Simulation summary

Crystal & Symmetry & Method & Result \\
\hline
CaLa$_2$YBi$_4$ & P2/m & r2SCAN+rVV10 & unscreened Drude plasma energy 2.58 eV; lowest unscreened intraband plasma energy over electric-field directions 2.42 eV; lowest plasmon energy 12.69 eV; total solar absorptance of an opaque surface 61 %; visible light transmittance of a 10 nm film 48 %; energy width ΔE of the hyperbolic window 0.00 eV \\
MgPdGa$_2$ & Cmcm & DFT-r2SCAN & unscreened Drude plasma energy 6.26 eV; lowest unscreened intraband plasma energy over electric-field directions 5.13 eV; lowest plasmon energy 14.72 eV; −ε$_1$/ε$_2$ at 633 nm 0.72; total solar absorptance of an opaque surface 30 %; visible light transmittance of a 10 nm film 28 % \\
Zr$_2$PtGa$_2$ & C2/m & DFT-r2SCAN & unscreened Drude plasma energy 3.19 eV; lowest unscreened intraband plasma energy over electric-field directions 2.60 eV; lowest plasmon energy 15.84 eV; total solar absorptance of an opaque surface 45 %; visible light transmittance of a 10 nm film 28 %; energy width ΔE of the hyperbolic window 0.00 eV \\
La$_5$Zn$_2$Sn$_5$ & C2/m & DFT-r2SCAN & unscreened Drude plasma energy 1.90 eV; lowest unscreened intraband plasma energy over electric-field directions 1.77 eV; lowest plasmon energy 12.74 eV; total solar absorptance of an opaque surface 49 %; visible light transmittance of a 10 nm film 28 %; energy width ΔE of the hyperbolic window 0.00 eV \\
Pd2Pt4Au & C2/m & DFT-r2SCAN & unscreened Drude plasma energy 5.00 eV; lowest unscreened intraband plasma energy over electric-field directions 4.35 eV; −ε$_1$/ε$_2$ at 633 nm 1.1; total solar absorptance of an opaque surface 22 %; visible light transmittance of a 10 nm film 20 %; energy width ΔE of the hyperbolic window 0.00 eV \\
CuZnSb & F-43m & DFT-r2SCAN & unscreened Drude plasma energy 5.84 eV; lowest plasmon energy 14.77 eV; total solar absorptance of an opaque surface 41 %; visible light transmittance of a 10 nm film 11 %; average interband ε₂ between 800 and 2500 nm 5.8 \\
MgRhIrIn & F-43m & DFT-r2SCAN & unscreened Drude plasma energy 6.04 eV; lowest plasmon energy 14.97 eV; −ε$_1$/ε$_2$ at 633 nm 0.23; total solar absorptance of an opaque surface 40 %; visible light transmittance of a 10 nm film 30 %; average interband ε₂ between 800 and 2500 nm 17 \\
Zr8RhPd3 & P4/mmm & DFT-r2SCAN & unscreened Drude plasma energy 3.97 eV; lowest unscreened intraband plasma energy over electric-field directions 3.00 eV; lowest plasmon energy 11.66 eV; −ε$_1$/ε$_2$ at 633 nm 0.18; total solar absorptance of an opaque surface 38 %; visible light transmittance of a 10 nm film 18 % \\
YRuIrGa2 & I-4m2 & DFT-r2SCAN & unscreened Drude plasma energy 2.40 eV; lowest unscreened intraband plasma energy over electric-field directions 1.94 eV; lowest plasmon energy 15.96 eV; total solar absorptance of an opaque surface 45 %; visible light transmittance of a 10 nm film 28 %; energy width ΔE of the hyperbolic window 0.00 eV \\
La$_3$PtTe$_2$ & I4/mmm & r2SCAN+rVV10 & unscreened Drude plasma energy 2.38 eV; lowest unscreened intraband plasma energy over electric-field directions 1.37 eV; lowest plasmon energy 11.27 eV; total solar absorptance of an opaque surface 66 %; visible light transmittance of a 10 nm film 67 %; energy width ΔE of the hyperbolic window 0.00 eV \\
K$_3$Zn$_4$F$_{12}$ & Im-3m & DFT-r2SCAN & unscreened Drude plasma energy 1.94 eV; lowest plasmon energy 1.41 eV; above-plasmon transparency window width 7.01 eV; total solar absorptance of an opaque surface 76 %; visible light transmittance of a 10 nm film 97 %; average interband ε₂ between 800 and 2500 nm 0.26 \\
Ti2PdSi2 & P4/mbm & DFT-r2SCAN & unscreened Drude plasma energy 2.23 eV; lowest unscreened intraband plasma energy over electric-field directions 1.97 eV; lowest plasmon energy 18.91 eV; total solar absorptance of an opaque surface 47 %; visible light transmittance of a 10 nm film 26 %; energy width ΔE of the hyperbolic window 0.00 eV \\
Ti$_2$Ni$_2$Sn & P4/mbm & DFT-r2SCAN & unscreened Drude plasma energy 3.40 eV; lowest unscreened intraband plasma energy over electric-field directions 2.21 eV; lowest plasmon energy 16.13 eV; total solar absorptance of an opaque surface 41 %; visible light transmittance of a 10 nm film 18 %; energy width ΔE of the hyperbolic window 0.07 eV \\
Ca$_3$IrAg & Fmmm & DFT-r2SCAN & unscreened Drude plasma energy 3.47 eV; lowest unscreened intraband plasma energy over electric-field directions 2.93 eV; lowest plasmon energy 9.20 eV; −ε$_1$/ε$_2$ at 633 nm 0.47; total solar absorptance of an opaque surface 42 %; visible light transmittance of a 10 nm film 40 % \\
MgAuGa & F-43m & DFT-r2SCAN & unscreened Drude plasma energy 7.71 eV; lowest plasmon energy 2.99 eV; above-plasmon transparency window width 0.00 eV; −ε$_1$/ε$_2$ at 633 nm 2.8; total solar absorptance of an opaque surface 20 %; visible light transmittance of a 10 nm film 46 % \\
YPd$_2$Au$_8$ & C2/m & DFT-r2SCAN & unscreened Drude plasma energy 4.54 eV; lowest unscreened intraband plasma energy over electric-field directions 4.24 eV; −ε$_1$/ε$_2$ at 633 nm 0.36; total solar absorptance of an opaque surface 38 %; visible light transmittance of a 10 nm film 29 %; energy width ΔE of the hyperbolic window 0.00 eV \\
La$_8$P$_3$Se$_4$F & R-3m & r2SCAN+rVV10 & unscreened Drude plasma energy 2.84 eV; lowest unscreened intraband plasma energy over electric-field directions 2.76 eV; lowest plasmon energy 1.85 eV; above-plasmon transparency window width 0.00 eV; total solar absorptance of an opaque surface 53 %; visible light transmittance of a 10 nm film 79 % \\
Mg$_2$RhIr & Fm-3m & DFT-r2SCAN & unscreened Drude plasma energy 7.79 eV; lowest plasmon energy 15.55 eV; −ε$_1$/ε$_2$ at 633 nm 0.90; total solar absorptance of an opaque surface 27 %; visible light transmittance of a 10 nm film 41 %; average interband ε₂ between 800 and 2500 nm 11 \\
Sc$_2$Cu$_3$Zn & P6$_3$/mmc & DFT-r2SCAN & unscreened Drude plasma energy 4.15 eV; lowest unscreened intraband plasma energy over electric-field directions 4.08 eV; lowest plasmon energy 12.79 eV; −ε$_1$/ε$_2$ at 633 nm 0.31; total solar absorptance of an opaque surface 36 %; visible light transmittance of a 10 nm film 30 % \\
Sr2PtSn6 & P-3m1 & DFT-r2SCAN & unscreened Drude plasma energy 4.94 eV; lowest unscreened intraband plasma energy over electric-field directions 3.98 eV; lowest plasmon energy 12.74 eV; −ε$_1$/ε$_2$ at 633 nm 0.22; total solar absorptance of an opaque surface 36 %; visible light transmittance of a 10 nm film 21 % \\
Mo$_2$Rh$_9$Pd & P4/mmm & DFT-r2SCAN & unscreened Drude plasma energy 5.35 eV; lowest unscreened intraband plasma energy over electric-field directions 4.30 eV; lowest plasmon energy 9.33 eV; −ε$_1$/ε$_2$ at 633 nm 0.56; total solar absorptance of an opaque surface 24 %; visible light transmittance of a 10 nm film 8 % \\
La$_4$PdTe$_3$ & Cmmm & r2SCAN+rVV10 & unscreened Drude plasma energy 2.39 eV; lowest unscreened intraband plasma energy over electric-field directions 1.79 eV; lowest plasmon energy 11.07 eV; total solar absorptance of an opaque surface 60 %; visible light transmittance of a 10 nm film 58 %; energy width ΔE of the hyperbolic window 0.00 eV \\
TiNb$_{14}$In & P4/mmm & DFT-r2SCAN & unscreened Drude plasma energy 5.14 eV; lowest plasmon energy 20.43 eV; −ε$_1$/ε$_2$ at 633 nm 0.49; total solar absorptance of an opaque surface 32 %; visible light transmittance of a 10 nm film 22 %; energy width ΔE of the hyperbolic window 0.00 eV \\
MgPd$_2$Ga$_2$ & P4/mbm & DFT-r2SCAN & unscreened Drude plasma energy 5.14 eV; lowest plasmon energy 13.78 eV; −ε$_1$/ε$_2$ at 633 nm 0.38; total solar absorptance of an opaque surface 37 %; visible light transmittance of a 10 nm film 26 %; energy width ΔE of the hyperbolic window 0.00 eV \\
Pd8AlGe2 & Immm & DFT-r2SCAN & unscreened Drude plasma energy 4.71 eV; lowest unscreened intraband plasma energy over electric-field directions 4.27 eV; −ε$_1$/ε$_2$ at 633 nm 0.30; total solar absorptance of an opaque surface 36 %; visible light transmittance of a 10 nm film 23 %; energy width ΔE of the hyperbolic window 0.00 eV \\
VMo$_2$B$_4$ & Immm & DFT-r2SCAN & unscreened Drude plasma energy 5.10 eV; lowest unscreened intraband plasma energy over electric-field directions 4.72 eV; −ε$_1$/ε$_2$ at 633 nm 0.48; total solar absorptance of an opaque surface 35 %; visible light transmittance of a 10 nm film 27 %; energy width ΔE of the hyperbolic window 0.00 eV \\
PtSc4Se2S & P2/m & DFT-r2SCAN & unscreened Drude plasma energy 2.90 eV; lowest unscreened intraband plasma energy over electric-field directions 2.68 eV; lowest plasmon energy 16.58 eV; total solar absorptance of an opaque surface 57 %; visible light transmittance of a 10 nm film 46 %; energy width ΔE of the hyperbolic window 0.00 eV \\
Zn11In & I41/amd & DFT-r2SCAN & unscreened Drude plasma energy 5.55 eV; lowest unscreened intraband plasma energy over electric-field directions 5.32 eV; lowest plasmon energy 11.78 eV; −ε$_1$/ε$_2$ at 633 nm 1.1; total solar absorptance of an opaque surface 19 %; visible light transmittance of a 10 nm film 9 % \\
Ag$_2$ZnGa$_2$ & Cmc2$_1$ & DFT-r2SCAN & unscreened Drude plasma energy 6.32 eV; lowest unscreened intraband plasma energy over electric-field directions 5.76 eV; lowest plasmon energy 12.34 eV; −ε$_1$/ε$_2$ at 633 nm 0.77; total solar absorptance of an opaque surface 24 %; visible light transmittance of a 10 nm film 17 % \\
RuSe & P4/nmm & r2SCAN+rVV10 & unscreened Drude plasma energy 3.48 eV; lowest unscreened intraband plasma energy over electric-field directions 1.38 eV; lowest plasmon energy 22.00 eV; total solar absorptance of an opaque surface 58 %; visible light transmittance of a 10 nm film 26 %; energy width ΔE of the hyperbolic window 0.45 eV \\
Sr$_2$Pt$_3$ZnAl$_4$ & P-4m2 & DFT-r2SCAN & unscreened Drude plasma energy 4.68 eV; lowest unscreened intraband plasma energy over electric-field directions 3.24 eV; lowest plasmon energy 13.48 eV; −ε$_1$/ε$_2$ at 633 nm 0.78; total solar absorptance of an opaque surface 30 %; visible light transmittance of a 10 nm film 31 % \\
Hf2Ta3Ru & P63/mmc & DFT-r2SCAN & unscreened Drude plasma energy 3.03 eV; lowest unscreened intraband plasma energy over electric-field directions 2.07 eV; lowest plasmon energy 19.39 eV; −ε$_1$/ε$_2$ at 633 nm 0.14; total solar absorptance of an opaque surface 38 %; visible light transmittance of a 10 nm film 17 % \\